Simulation summary

Hf0.5Zr0.5O2(100) thin-film capacitor (tetragonal P42/nmc polymorph) with N-terminated TiN(111) electrodes at zero bias (short circuit), 8 cation planes thick, ordered alloy, clamped to the polar phase's lattice, pseudocubic indices, fourfold axis in the plane along the polar phase's long axis, rock-salt TiN strained to fit the film, abrupt single-domain model by LDA on r2SCAN+rVV10 geometries (remark: not checked against measurements; the film didn't stay uniform, so its phase and any polarization are only the starting ones; an electrode reconstructed; an electrode reconstructed in the reference capacitor) => energy relative to the same capacitor with the film in the polar phase 93 meV per formula unit
HfO2(100) thin-film capacitor (tetragonal P42/nmc polymorph) with N-terminated TiN(111) electrodes at zero bias (short circuit), 8 cation planes, clamped to the polar-phase lattice, pseudocubic indexing, fourfold axis in-plane along the polar phase's long axis, rock-salt TiN electrodes lattice-matched to the film, ideally abrupt, monodomain by PBEsol on r2SCAN+rVV10 geometries (remark: not checked against measurements; an electrode reconstructed; an electrode reconstructed in the reference capacitor) => energy relative to the same capacitor with the film in the polar phase 113 meV per formula unit, interface and electrostatic-field part of the energy difference from the polar capacitor 0.29 J/m^2